First-principles data

- Mo$_8$C$_3$P (P422): hybrid DFT (HSE06) (remark: doubtful: the cell and its end members may not have kept one structure) energy of mixing from Mo2P and Mo2C in the I4/mcm structure 56.48 meV/atom